| Compound | Space group | System | Functional | Remark | Substitutional energy [eV] |
|---|---|---|---|---|---|
| Pd4MoW | P4/mmm, No. 123 | Nb at the W position, 1 of 9 replaced | r2SCAN | doubtful | -1.01 |
| GaIn3PSb3 | P1, No. 1 | Si at the P position, 1 of 4 replaced | PBEsol | doubtful | 1.06 |
| B3Si | C2/m | Zn substituting for B (site 4 of 4), 1 in 48 | LDA | doubtful: it includes the strain energy of another functional's geometry | 3.57 |
| Cd7Se3Te4 | P1, No. 1 | Sb at the Te position (site 2 of 4), 1 of 8 replaced | HSE06 | doubtful: it includes the strain energy of another functional's geometry | 1.95 |
| Pd5MnS | P4/mmm, No. 123 | Co at the Mn position, 1 of 4 replaced | optPBE-vdW | doubtful: it includes the strain energy of another functional's geometry | 1.31 |
| Ga3Rh4Sc | R-3m, No. 166 | Ni at the Rh position (8-fold site), 1 of 16 replaced | HSE06 | - | 1.40 |
| GaAuTe2 | P1, No. 1 | Bi at the Te position (site 1 of 4), 1 of 12 replaced | r2SCAN+SOC | doubtful: it includes the strain energy of another functional's geometry | 0.81 |
| RbLi2SbBr6 | R-3 | Sn substituting for Sb, 1 in 4 | HSE06 | - | -0.05 |
| MoVTa2C2 | P3m1, No. 156 | Zr at the vanadium position, 1 of 4 replaced | HSE06 | - | 0.14 |
| Al2MgGeN4 | Pm, No. 6 | O at the N position (next to 1 Al, 1 Ge and 2 Mg), 1 of 16 replaced | r2SCAN | - | -1.18 |
| NiAs-type ScTe | P6_3/mmc, No. 194 | Hf at the Sc position, 1 of 24 replaced | LDA | doubtful: it includes the strain energy of another functional's geometry | 1.46 |
| rutile-type RuO2 | - | H at the O position, 1 of 16 replaced | r2SCAN+D3(BJ)-ATM | doubtful: it includes the strain energy of another functional's geometry | 2.66 |